HfSiO4 (I41/amd), B on Si's site, charge 0, spin 1/2, about Cs symmetry, nucleus: Hf with 8 O at 2.11 to 2.33 Å, 3.94 Å from the atom with the most spin | HSE06 hybrid DFT (remark: the isotropic part lacks core polarization) | isotropic ¹⁷⁷Hf hyperfine coupling a: -2.82 MHz | axial ¹⁷⁷Hf hyperfine coupling b (A∥ = a + 2b): 0.21 MHz
monoclinic ZrHfO₄ (Pc), germanium on the hafnium site (GeHf), polar orthorhombic phase, Hf and Zr in alternate (001) planes, charge +1, spin 1/2, about C1 symmetry, nucleus: Hf with 7 O at 2.09 to 2.25 Å, 3.7 Å from the atom with the most spin | DD-PBE0 on HSE06 geometries (remark: the isotropic part lacks core polarization) | isotropic ¹⁷⁷Hf hyperfine coupling a: -8.05 MHz | axial ¹⁷⁷Hf hyperfine coupling b (A∥ = a + 2b): 0.20 MHz
monoclinic HfO2 (P21/c), N on O's site next to N on O's site, charge +3, spin 1/2, on the O site with 3 Hf at a mean 2.08 Å and the O site with 3 Hf at a mean 2.08 Å, about C1 symmetry, nucleus: Hf with 6 O at 2.03 to 2.23 Å and 1 N at 2.46 Å, 2.46 Å from the atom with the most spin | r2SCAN on HSE06 geometries (remark: the isotropic part lacks core polarization) | isotropic ¹⁷⁷Hf hyperfine coupling a: 19.7 MHz | axial ¹⁷⁷Hf hyperfine coupling b (A∥ = a + 2b): 2.90 MHz